DFT results

compound  case  method  remark  result
SOCl2 adsorbed on amorphous HfO2 with 6.7 OH per nm²  coverage 0.84 per nm², intact  rev-vdW-DF2//r²SCAN+rVV10  not checked against measurements; one small patch, and a learned potential made the glass; at best metastable, as a reacted form is lower in r2SCAN+rVV10  ΔE_ads (negative means binding) -0.73 eV
AlMe2Cl adsorbed on Si(100)-(2×1), with one OH and one H on each dimer, and every OH on the same side of the row  coverage 0.85 per nm², intact  RPBE-D3//r²SCAN+rVV10  not checked against measurements; counts from the monomer, though the vapour can be largely dimers  ΔE_ads (negative means binding) -1.32 eV
Si(NCO)4 adsorbed on the α-cristobalite SiO2 (101) surface (4.9 single silanols nm⁻²)  coverage 0.61 per nm², intact  rev-vdW-DF2//r²SCAN+rVV10  the same calculation in r2SCAN+rVV10 missed its lab check  ΔE_ads (negative means binding) -0.71 eV
Mo(PhEt)2 adsorbed on Mo(110) precovered with 9.1 H per nm²  1.75 nm² cell, PhEt: ethylbenzene  r²SCAN+rVV10//rev-vdW-DF2  the same calculation in rev-vdW-DF2 missed its lab check on clean surfaces  binding energy to the surface (negative if bound) -2.18 eV; adsorption energy penalty vs. the clean surface (positive = weaker binding) 0.34 eV
tBuCOOH adsorbed on amorphous Al2O3 with 7.2 OH per nm²  coverage 0.90 per nm², intact  HSE06-D3//r²SCAN+rVV10  not checked against measurements; one small patch, and a learned potential made the glass; the surface is metastable, as it has a lower form  ΔE_ads (negative means binding) -1.49 eV
RuCl2(CO)3 adsorbed on Ru(0001) precovered with 9.8 H per nm²  1.02 nm² cell  RPBE//rev-vdW-DF2  the same calculation in rev-vdW-DF2 missed its lab check on clean surfaces  binding energy to the surface (negative if bound) -1.48 eV